r²SCAN with HSE06 band edges predicts that Pt2Ge on InAs(001) (remark: this method failed a lab check: a barrier's change between two contacts on one III–V crystal; this method failed a lab check: a barrier's change between two nitrides or other such compounds on Si or Ge) has an n-SBH of -0.367 eV and a p-SBH of 0.616 eV.
r²SCAN+rVV10 with HSE06 band edges predicts that a Pm-3m HfIr3(100)/F-43m InAs(100) stack (remark: this method failed a lab check: a barrier's change between two metals on one substrate) has an n-SBH of 0.0187 eV and a p-SBH of 0.272 eV.
r²SCAN+rVV10 predicts that the P6_3/mcm Ti5Si3(10-10)/Pca2_1 HfO2(110) interface (remark: this method failed a lab check: work of separation) has a work of separation of 2.95 J/m².
r2SCAN meta-GGA gives Pd3Hf on amorphous Al2O3 (remark: a learned potential made the glass; this method failed a lab check: effective work function on HfO₂) a WF_eff of 4.39 eV.
r2SCAN meta-GGA predicts that Ta4NiP (Pmc2_1) has a r²SCAN adhesion energy per unit area on copper (111) of 3.38 J/m² and a wetting ratio with the copper (111) surface calculated using the r²SCAN meta-GGA of 1.08.
r²SCAN+rVV10 predicts that the Fm-3m Li2Te(111)/R-3m B6O(0001) interface has a work of separation of 0.749 J/m², a minimum distance across the interface d_min of 2.14 angstrom and an interface dipole Δ of -2.17 eV.
r²SCAN+rVV10 gives Fm-3m LiF(100) on R-3m CdCl2(0001) a work of separation of 0.193 J/m², a minimum distance across the interface d_min of 3.03 angstrom and an interface dipole Δ of -0.213 eV.
r2SCAN meta-GGA predicts that Gd4Cu2O (I4/mmm) has a G-modulus of 26 GPa and a Young's modulus of 71 GPa.